First-principles data

At the r2SCAN+rVV10 level, amorphous Sn71Ge15Ga14 oxide (remark: a learned potential made the glass) shows a harmonic heat capacity at 500 K of 0.476 J g⁻¹ K⁻¹ and a harmonic heat capacity at 600 K of 0.493 J g⁻¹ K⁻¹.
At the r2SCAN+rVV10 level, a-ZnO–SnO2 (53 mol% ZnO, 47 mol% SnO2) (remark: a learned potential made the glass) shows a harmonic heat capacity at 100 K of 0.187 J g⁻¹ K⁻¹, a harmonic heat capacity at 150 K of 0.272 J g⁻¹ K⁻¹, a harmonic heat capacity at 200 K of 0.337 J g⁻¹ K⁻¹, a harmonic heat capacity at 250 K of 0.386 J g⁻¹ K⁻¹, a harmonic heat capacity at 300 K of 0.420 J g⁻¹ K⁻¹ and a harmonic heat capacity at 400 K of 0.464 J g⁻¹ K⁻¹.
At the r2SCAN+rVV10 level, a-Hf0.84Mg0.16O1.315N0.35 (remark: a learned potential made the glass) shows a harmonic heat capacity at 500 K of 0.330 J g⁻¹ K⁻¹ and a harmonic heat capacity at 600 K of 0.341 J g⁻¹ K⁻¹.
According to r2SCAN+rVV10, a-Te90Sb10 (remark: a learned potential made the glass) has a harmonic heat capacity at 100 K of 0.169 J g⁻¹ K⁻¹, a harmonic heat capacity at 150 K of 0.183 J g⁻¹ K⁻¹, a harmonic heat capacity at 200 K of 0.189 J g⁻¹ K⁻¹, a harmonic heat capacity at 250 K of 0.191 J g⁻¹ K⁻¹, a harmonic heat capacity at 300 K of 0.193 J g⁻¹ K⁻¹ and a harmonic heat capacity at 400 K of 0.194 J g⁻¹ K⁻¹.
According to r2SCAN+rVV10, a-(TiO2)0.442(ZrO2)0.395(Ta2O5)0.163 (remark: a learned potential made the glass) has a harmonic heat capacity at 500 K of 0.514 J g⁻¹ K⁻¹ and a harmonic heat capacity at 600 K of 0.533 J g⁻¹ K⁻¹.
At the r2SCAN level, Zr65Ni35 amorphous alloy (at.%) (remark: a learned potential made the glass) shows a harmonic heat capacity at 500 K of 0.308 J g⁻¹ K⁻¹ and a harmonic heat capacity at 600 K of 0.309 J g⁻¹ K⁻¹.
At the r2SCAN+rVV10 level, a-(La2O3)0.84(Al2O3)0.16 (remark: a learned potential made the glass) shows a harmonic heat capacity at 100 K of 0.181 J g⁻¹ K⁻¹, a harmonic heat capacity at 150 K of 0.253 J g⁻¹ K⁻¹, a harmonic heat capacity at 200 K of 0.301 J g⁻¹ K⁻¹, a harmonic heat capacity at 250 K of 0.333 J g⁻¹ K⁻¹, a harmonic heat capacity at 300 K of 0.356 J g⁻¹ K⁻¹ and a harmonic heat capacity at 400 K of 0.383 J g⁻¹ K⁻¹.
At the r2SCAN+rVV10 level, amorphous Ge38Se34S28 (remark: a learned potential made the glass) shows a harmonic heat capacity at 500 K of 0.381 J g⁻¹ K⁻¹ and a harmonic heat capacity at 600 K of 0.385 J g⁻¹ K⁻¹.
At the r2SCAN level, amorphous Zr73Si27 (remark: a learned potential made the glass) shows a harmonic heat capacity at 500 K of 0.326 J g⁻¹ K⁻¹ and a harmonic heat capacity at 600 K of 0.329 J g⁻¹ K⁻¹.
According to r2SCAN+rVV10, amorphous Hf62Zr33La5 oxide (remark: a learned potential made the glass) has a harmonic heat capacity at 500 K of 0.371 J g⁻¹ K⁻¹ and a harmonic heat capacity at 600 K of 0.383 J g⁻¹ K⁻¹.
At the r2SCAN+rVV10 level, amorphous Al53La47 oxide (remark: a learned potential made the glass) shows a harmonic heat capacity at 100 K of 0.191 J g⁻¹ K⁻¹, a harmonic heat capacity at 150 K of 0.281 J g⁻¹ K⁻¹, a harmonic heat capacity at 200 K of 0.351 J g⁻¹ K⁻¹, a harmonic heat capacity at 250 K of 0.404 J g⁻¹ K⁻¹, a harmonic heat capacity at 300 K of 0.444 J g⁻¹ K⁻¹ and a harmonic heat capacity at 400 K of 0.498 J g⁻¹ K⁻¹.
According to r2SCAN, Fe72Zr12B16 amorphous alloy (at.%) (remark: a learned potential made the glass) has a harmonic heat capacity at 500 K of 0.448 J g⁻¹ K⁻¹ and a harmonic heat capacity at 600 K of 0.455 J g⁻¹ K⁻¹.
According to r2SCAN+rVV10, amorphous Nb63Ti37 oxide (remark: a learned potential made the glass) has a harmonic heat capacity at 100 K of 0.211 J g⁻¹ K⁻¹, a harmonic heat capacity at 150 K of 0.327 J g⁻¹ K⁻¹, a harmonic heat capacity at 200 K of 0.417 J g⁻¹ K⁻¹, a harmonic heat capacity at 250 K of 0.485 J g⁻¹ K⁻¹, a harmonic heat capacity at 300 K of 0.536 J g⁻¹ K⁻¹ and a harmonic heat capacity at 400 K of 0.603 J g⁻¹ K⁻¹.
At the r2SCAN+rVV10 level, amorphous Sb27Ge5Se68 (remark: a learned potential made the glass) shows a harmonic heat capacity at 100 K of 0.207 J g⁻¹ K⁻¹, a harmonic heat capacity at 150 K of 0.239 J g⁻¹ K⁻¹, a harmonic heat capacity at 200 K of 0.254 J g⁻¹ K⁻¹, a harmonic heat capacity at 250 K of 0.261 J g⁻¹ K⁻¹, a harmonic heat capacity at 300 K of 0.266 J g⁻¹ K⁻¹ and a harmonic heat capacity at 400 K of 0.270 J g⁻¹ K⁻¹.
At the r2SCAN+rVV10 level, a-(TiO2)0.6(PbO)0.4 (remark: a learned potential made the glass) shows a harmonic heat capacity at 500 K of 0.426 J g⁻¹ K⁻¹ and a harmonic heat capacity at 600 K of 0.439 J g⁻¹ K⁻¹.
At the r2SCAN+rVV10 level, amorphous In70Mg30 oxide (remark: a learned potential made the glass) shows a harmonic heat capacity at 500 K of 0.488 J g⁻¹ K⁻¹ and a harmonic heat capacity at 600 K of 0.502 J g⁻¹ K⁻¹.
According to r2SCAN+rVV10, amorphous Zn58In42 oxide (remark: a learned potential made the glass) has a harmonic heat capacity at 500 K of 0.480 J g⁻¹ K⁻¹ and a harmonic heat capacity at 600 K of 0.492 J g⁻¹ K⁻¹.
At the r2SCAN+rVV10 level, a-Si0.67B0.19Al0.08Ca0.06O0.637N0.779 (remark: a learned potential made the glass) shows a harmonic heat capacity at 500 K of 0.995 J g⁻¹ K⁻¹ and a harmonic heat capacity at 600 K of 1.07 J g⁻¹ K⁻¹.
According to r2SCAN+rVV10, a-SnO2–In2O3–ZnO (64.2 mol% SnO2, 23.5 mol% In2O3, 12.3 mol% ZnO) (remark: a learned potential made the glass) has a harmonic heat capacity at 100 K of 0.164 J g⁻¹ K⁻¹, a harmonic heat capacity at 150 K of 0.240 J g⁻¹ K⁻¹, a harmonic heat capacity at 200 K of 0.299 J g⁻¹ K⁻¹, a harmonic heat capacity at 250 K of 0.343 J g⁻¹ K⁻¹, a harmonic heat capacity at 300 K of 0.375 J g⁻¹ K⁻¹ and a harmonic heat capacity at 400 K of 0.415 J g⁻¹ K⁻¹.
At the r2SCAN+rVV10 level, a-(HfO2)0.78(ZrO2)0.121(Lu2O3)0.055(Al2O3)0.044 (remark: a learned potential made the glass) shows a harmonic heat capacity at 100 K of 0.124 J g⁻¹ K⁻¹, a harmonic heat capacity at 150 K of 0.184 J g⁻¹ K⁻¹, a harmonic heat capacity at 200 K of 0.232 J g⁻¹ K⁻¹, a harmonic heat capacity at 250 K of 0.267 J g⁻¹ K⁻¹, a harmonic heat capacity at 300 K of 0.294 J g⁻¹ K⁻¹ and a harmonic heat capacity at 400 K of 0.327 J g⁻¹ K⁻¹.
At the r2SCAN level, Zr50Pt35P15 amorphous alloy (at.%) (remark: a learned potential made the glass) shows a harmonic heat capacity at 500 K of 0.207 J g⁻¹ K⁻¹ and a harmonic heat capacity at 600 K of 0.208 J g⁻¹ K⁻¹.
According to r2SCAN+rVV10, a-(HfO2)0.67(SiO2)0.27(ZrO2)0.06 (remark: a learned potential made the glass) has a harmonic heat capacity at 500 K of 0.392 J g⁻¹ K⁻¹ and a harmonic heat capacity at 600 K of 0.408 J g⁻¹ K⁻¹.
According to r2SCAN+rVV10, a-C53H40Si7 (mass density 1.927 g cm⁻³) (remark: a learned potential made the glass) has a harmonic heat capacity at 500 K of 1.55 J g⁻¹ K⁻¹ and a harmonic heat capacity at 600 K of 1.75 J g⁻¹ K⁻¹.
At the r2SCAN+rVV10 level, a-Sb31Se56S13 (at.%) (remark: a learned potential made the glass) shows a harmonic heat capacity at 500 K of 0.285 J g⁻¹ K⁻¹ and a harmonic heat capacity at 600 K of 0.286 J g⁻¹ K⁻¹.